Simulation summary

Crystal; Space group; System; Method; Remark; net magnetic moment μ [μ_B/atom]
VO; -; (11-20) film, about 9 Å thick; DFT-LDA; -; 0.07
Yb3GdCu8; P-4m2; -; r²SCAN; 4f moments left out; 0.63
MnFe3Co; -; (010) surface slab, about 8 Å thick (on the ordered crystal's own axes), with Ni for the outermost Mn; HSE; -; 2.59
Gd2Ge2O7; C2/m; (110) surface, 11.1 Å film; r²SCAN; -; 1.27